Calculated properties

formula, symmetry, system, functional, remark, result
Sc4TiN4, "I4/m, #87", "(100) slab, 7.0 Å film", PBEsol, -, WF 2.57 eV
GdFe2, Fd-3m, -, OFR2, -, electronic density of states near the Fermi level (within about 0.4 eV) 1.037 states/eV per atom; spin polarization around the Fermi energy -33.19 %; maximum local spin moment 6.468 Bohr magnetons
MgSc3Zn, "Cmcm, #63", "(001) slab, 9.4 Å film", r²SCAN, -, nearest-neighbor distance averaged over all atoms 2.889 Å; film thickness (nucleus to nucleus) 8.331 Å; minimum interatomic distance 2.748 Å
TiNi2ZnAl4, "I4/mmm, #139", "substitutional vanadium on the Ti site, 1 in 4", PBEsol, doubtful: it relaxed to a cell whose proportions differ from the given one's by over 8%, energy of substitution 0.61 eV
FeIrMnAl, "F-43m, #216", -, r²SCAN, -, volume per atom 13.5 Å³/atom
CaC6, R-3m, "(10-10) surface, 5.0 Å film", HSEsol, doubtful: it includes the strain energy of another functional's geometry, surface energy per unit area 2.90 J m-2
CaPd4Sn2, "I4/mcm, #140", "(101) slab, 5.8 Å film", r²SCAN, -, nearest-neighbor distance averaged over all atoms 2.692 Å; film thickness (nucleus to nucleus) 5.150 Å; minimum interatomic distance 2.632 Å
SrTiNiAs2, I-4m2, -, PBEsol, -, E_f -0.91 eV per atom
TiWCo3Al3, "P-4m2, #115", "V(Co)^0 center (next to 4 Al, 4 Co and 4 W), 32-atom cell, from the pure elements", PBEsol, doubtful, defect formation enthalpy ΔHf 2.05 eV
YSc3Al2N6, "Cm, #8", -, MACE-MPA-0 (machine-learned potential), -, GH 85.34 GPa; VRH Young's modulus 216.4 GPa; largest normal-mode wavenumber at the simulation cell's Brillouin-zone center 672.4 cm^-1; ΔH_mix relative to Sc2AlN3 (C2/m) and Y2AlN3 (C2/m) 26.48 meV per atom; Poisson's ratio (Voigt–Reuss–Hill average) 0.268; polycrystalline longitudinal elastic wave velocity vl 7.731 km s⁻¹
Pt2Si3, P63/mmc, -, WC, -, electronic density of states near the Fermi level (within about 0.4 eV) 0.288 states/eV per atom
nickel polonide, "P6_3/mmc, #194", "(10-10) slab, 7.2 Å film", r²SCAN, -, WF 4.24 eV
Zr2NbTe6, "C2/m, #12", -, rVV10, without LO-TO splitting, maximum zone-center phonon frequency (no LO-TO splitting) 212 cm^-1
LaPtAl, "Pnma, #62", "(001) slab, 15.6 Å film", MS-PBEl, -, theoretical Eg 0.00 eV
LaCuO3, R-3c, "As substituting for Cu, 1 in 8", HSE06, "doubtful: the cells may differ in a second way, such as a distortion that only some of them made, so their differences needn't come from the stated change", electronic density of states near the Fermi level (within about 0.4 eV) 0.061 states/eV per atom
CsTiTe2, "C2/c, #15", "(001) slab, 8.8 Å film", r²SCAN, -, maximum local spin moment 0.987 Bohr magnetons
Co4Al5Si, "C2/m, #12", "(010) slab, 4.0 Å film", PBEsol, -, surface energy per unit area 2.05 J m-2
Sn3Si7, "Imm2, #44", "Bi(Si) center (site 1 of 7), 1 in 21", r2SCAN+SOC, -, electronic density of states near the Fermi level (within about 0.4 eV) 0.150 states/eV per atom
WV2O6, "P4_2/mnm, #136", "(001) slab, 17.2 Å film", HSE06, "doubtful: the cells may differ in a second way, such as a distortion that only some of them made, so their differences needn't come from the stated change", ionization potential 4.01 eV
BaCaCdSb2, "Cmc2_1, #36", -, PBEsol, doubtful: the gap is so narrow that the bands may be inverted, directional harmonic mean hole mass ⟨1/mh*⟩⁻¹ 0.184 m_0
Ti3WRu4, "R-3m, #166", -, r²SCAN, -, electronic density of states near the Fermi level (within about 0.4 eV) 1.023 states/eV per atom
Bi3AsTe3, "P2_1/m, #11", -, HSE06, doubtful: it includes the strain energy of another functional's geometry, E_f -0.11 eV per atom
InAl3BAs5, R3m, -, HSE06, doubtful: the gap is so narrow that the bands may be inverted, directional harmonic mean hole mass ⟨1/mh*⟩⁻¹ 0.239 m_0
SrCuSn2, "Cmcm, #63", "(001) slab, 4.5 Å film", PBEsol, -, surface energy per unit area 0.80 J m-2
ZnBi2O4, "C2/m, #12", "(010) slab, 3.4 Å film", r2SCAN+rVV10, -, surface energy per unit area 0.63 J m-2
Li2HgHF6, "C2/m, #12", "(100) slab, 5.6 Å film", r²SCAN, -, electronic density of states near the Fermi level (within about 0.2 eV) 0.396 states/eV per atom
V2Rh3, "Immm, #71", "(110) slab, 6.5 Å film", r²SCAN, -, surface energy per unit area 2.27 J m-2
BaAgP, "P6_3/mmc, #194", "(11-20) slab, 6.6 Å film", PBEsol, -, ionization potential 3.56 eV
AuIn8, I4/mmm, "(100) surface, 9.8 Å film", PET-MAD-S 1.6 (machine-learned potential), -, surface energy per unit area 0.37 J m-2
Sc6Al2N, "Fm-3m, #225", "H(i)^0 center, 36-atom cell, from the pure elements", optB88-vdW, doubtful: it includes the strain energy of another functional's geometry, defect formation enthalpy ΔHf -0.81 eV
BaTi2HfO6, "Pmn2_1, #31", -, LDA+U, -, maximum local spin moment 0.873 Bohr magnetons
Ca4BiTe2Br, "Cccm, #66", -, PBEsol, -, optical transition energy (median) 3.832 eV